HSE06 gives an N vacancy near the interface of pseudomorphic Al0.25Ga0.75N on GaN(0001) (6.1 Å into the Al0.25Ga0.75N from interface 1, the Ga face, (0001), of GaN against Al0.25Ga0.75N, at a site bonded to 1 Al + 3 Ga) (remark: one site in one model; this method missed its lab check) a ΔQ between the relaxed geometries of charge states +3 and +1 of 7.5 amu^½ Å.
HSE06 predicts that a Ge(i) center in silicon (spin magnetic moments of 1 and 0 μB in charge states +1 and 0, respectively, metastable in charge state 0) (remark: one charge is never the lowest (negative U)) has a mass-weighted atomic displacement between the relaxed +1 and 0 charge states of 5.05 amu^½ Å and a maximum ionic displacement between the +1 and 0 charge states of 0.57 Å.
r²SCAN gives a W(Ga) center in β-gallium oxide [No. 12] (Ga site in a shell of 6 O, mean radius 2.00 Å, charge states +1 and 0 with net moments of 2 μB and 3 μB respectively) (remark: one charge would lose its carrier to a band) a mass-weighted atomic displacement between the relaxed +1 and 0 charge states of 1.46 amu^½ Å and a maximum ionic displacement between the +1 and 0 charge states of 0.10 Å.
DD-r2SCAN gives a Hf(C) center in cubic diamond (carbon) (net magnetization 1 μB (q = +1), 0 μB (q = 0)) a mass-weighted atomic displacement between the relaxed +1 and 0 charge states of 1.28 amu^½ Å and a maximum ionic displacement between the +1 and 0 charge states of 0.12 Å.
r²SCAN gives an Os(Ga) center in gallium nitride (net magnetization 1 μB (q = +2), 0 μB (q = +1)) a mass-weighted atomic displacement between the relaxed +2 and +1 charge states of 1.30 amu^½ Å and a maximum ionic displacement between the +2 and +1 charge states of 0.07 Å.
HISS gives an Au(i) center in 4H-silicon carbide [No. 186] (spin magnetic moments of 0 and 1 μB in charge states +1 and 0, respectively, metastable in charge state +1) (remark: one charge is never the lowest (negative U)) a mass-weighted atomic displacement between the relaxed +1 and 0 charge states of 3.61 amu^½ Å and a maximum ionic displacement between the +1 and 0 charge states of 0.28 Å.
HISS predicts that a Re(Zr) center in m-zirconia (net magnetization 1 μB (q = -4), 0 μB (q = -5)) (remark: one charge is never the lowest (negative U); an unsure charge correction) has a mass-weighted atomic displacement between the relaxed -4 and -5 charge states of 1.95 amu^½ Å and a maximum ionic displacement between the -4 and -5 charge states of 0.12 Å.
DD-r2SCAN predicts that C on Ge's site next to interstitial H in diamond-cubic Ge [Fd-3m] (net spin 1 μB at charge 0 and 0 μB at charge -1, in a metastable form at charge -1) has a mass-weighted atomic displacement between the relaxed 0 and -1 charge states of 3.39 amu^½ Å and a maximum ionic displacement between the 0 and -1 charge states of 0.28 Å.
HSE06 gives interstitial H near the interface of Al2O3 on 4H-SiC(0001) (1.2 Å into the amorphous Al2O3 from interface 1, the Si face, (0001), of 4H-SiC against Al2O3, bonded to 1 O at charge +1, bonded to 2 Al at charge -1) (remark: one site in one model; the glass itself may hold the carrier; includes a wider rearrangement of the stack; its depth differs with its charge; this method missed its lab check; includes rebonding) a ΔQ between the relaxed geometries of charge states +1 and -1 of 12.6 amu^½ Å.
HSE06 gives V_O defect in the interface region of a-ZrO2 on a-Al2O3 (5.2 Å deep in the a-Al2O3 layer measured from interface 2, bonded to 3 Al) (remark: one site in one model; a lower structure may be missing; this method missed its lab check; includes rebonding) a ΔQ between the relaxed geometries of charge states +2 and 0 of 11.9 amu^½ Å.
HSE06 gives a Ni(Si) center in zincblende SiGe (atomically ordered alloy, net magnetization 1 μB/cell (q = -1), 2 μB/cell (q = -2)) (remark: the spin is unsure) a mass-weighted atomic displacement between the relaxed -1 and -2 charge states of 2.23 amu^½ Å and a maximum ionic displacement between the -1 and -2 charge states of 0.09 Å.
HSE06 gives a Mo(i) center in m-hafnium oxide (spin magnetic moments of 0 and 1 μB in charge states 0 and -1, respectively, metastable in charge state 0) a mass-weighted atomic displacement between the relaxed 0 and -1 charge states of 5.73 amu^½ Å and a maximum ionic displacement between the 0 and -1 charge states of 0.43 Å.
HSE06 predicts that near-interface V_O, SiO2 on Si-strained Si0.75Ge0.25(001) (4.5 Å deep in the a-SiO2 layer measured from interface 2, bonded to 2 Si) (remark: one site in one model; one charge is only metastable; not converged with the cell's size; this method missed its lab check; includes rebonding) has a ΔQ between the relaxed geometries of charge states +2 and +1 of 9.1 amu^½ Å.
HSE06 gives the V(N)-V(Si) associate in beta-silicon nitride (N site in a shell of 3 Si, mean radius 1.73 Å, charge states -2 and -3 with net moments of 1 μB and 0 μB respectively) (remark: one charge is never the lowest (negative U)) a mass-weighted atomic displacement between the relaxed -2 and -3 charge states of 1.36 amu^½ Å and a maximum ionic displacement between the -2 and -3 charge states of 0.16 Å.
HSE06 predicts that interstitial O near the interface of amorphous SiO2 on amorphous InGaZnO4 (model 2) (1.1 Å into the amorphous InGaZnO4 from interface 2, bonded to 2 In + 1 Zn at charge +2, bonded to 2 In + 1 Zn at charge -2) (remark: one site in one model; a metastable level; the glass itself may hold the carrier; the defect moves or rebonds away from this site; not converged with the cell's size; this method missed its lab check; includes rebonding) has a ΔQ between the relaxed geometries of charge states 0 and -1 of 21.7 amu^½ Å.
DD-r2SCAN gives the As(Si)-V(O) associate in α-quartz silica (spin magnetic moments of 1 and 0 μB in charge states +2 and +1, respectively, metastable in charge state +1) (remark: it has rearranged away from the named sites; an unsure charge correction) a mass-weighted atomic displacement between the relaxed +2 and +1 charge states of 2.84 amu^½ Å and a maximum ionic displacement between the +2 and +1 charge states of 0.18 Å.
HSE06 predicts that oxygen interstitial close to the amorphous HfO2/amorphous InGaZn4O7 interface (in a-InGaZn4O7, 7.1 Å from interface 1, bonded to 1 In, 1 O and 1 Zn for q = 0, to 1 Ga, 1 In and 1 Zn for q = -2) (remark: one site in one model; a metastable level; the glass itself may hold the carrier; the defect moves or rebonds away from this site; this method missed its lab check; includes rebonding) has a ΔQ between the relaxed geometries of charge states 0 and -1 of 16.3 amu^½ Å.
DD-r2SCAN predicts that an Au(Ga) center in gallium phosphide (net magnetization 3 μB (q = +1), 2 μB (q = 0)) (remark: the spin is unsure) has a mass-weighted atomic displacement between the relaxed +1 and 0 charge states of 2.51 amu^½ Å and a maximum ionic displacement between the +1 and 0 charge states of 0.12 Å.
DD-r2SCAN gives the V(O)-V(O) associate in IGZO [No. 10] (ordered-cation model, O site with local environment In×3, Zn×1, mean 2.12 Å, and O site with local environment In×3, Zn×1, mean 2.12 Å, N↑ − N↓ equivalent to 1 μB at q = +1 and 0 μB at q = 0, q = 0 not in its lowest-energy configuration but a metastable one) (remark: one charge is never the lowest (negative U)) a mass-weighted atomic displacement between the relaxed +1 and 0 charge states of 7.29 amu^½ Å and a maximum ionic displacement between the +1 and 0 charge states of 0.48 Å.
HISS predicts that the V(O)-H(i) associate in zinc oxide (spin magnetic moments of 0 and 1 μB in charge states +3 and +2, respectively, metastable in charge state +3) (remark: one charge is never the lowest (negative U); the pair isn't bound at some charges) has a mass-weighted atomic displacement between the relaxed +3 and +2 charge states of 6.64 amu^½ Å and a maximum ionic displacement between the +3 and +2 charge states of 0.62 Å.
HISS gives Ir on Al's site in alpha-Al2O3 [R-3c] (net spin 1 μB at charge -1 and 2 μB at charge -2) (remark: one charge is never the lowest (negative U); the spin is unsure) a mass-weighted atomic displacement between the relaxed -1 and -2 charge states of 3.00 amu^½ Å and a maximum ionic displacement between the -1 and -2 charge states of 0.17 Å.
HISS gives a V(In) center in bixbyite indium oxide [No. 206] (In site with O coordination number 6 and average bond distance 2.19 Å, supercell moment 0 μB for charge -1, 1 μB for charge -2, metastable atomic arrangement for charge -1) (remark: one charge is never the lowest (negative U)) a mass-weighted atomic displacement between the relaxed -1 and -2 charge states of 6.45 amu^½ Å and a maximum ionic displacement between the -1 and -2 charge states of 0.90 Å.
HSE06 gives hydrogen interstitial close to the amorphous Al2O3/amorphous InGaZnO4 interface (z = 0.8 Å into a-InGaZnO4 (z = 0 at interface 1), nearest bonded atoms 1 O at q = +1, 1 Ga and 1 Zn at q = -1) (remark: one site in one model; one charge is only metastable; this method missed its lab check; includes rebonding) a ΔQ between the relaxed geometries of charge states +1 and -1 of 17.1 amu^½ Å.
DD-r2SCAN predicts that a V(Ga) center in gallium arsenide (net magnetization 1 μB (q = -2), 0 μB (q = -3)) has a mass-weighted atomic displacement between the relaxed -2 and -3 charge states of 3.17 amu^½ Å and a maximum ionic displacement between the -2 and -3 charge states of 0.22 Å.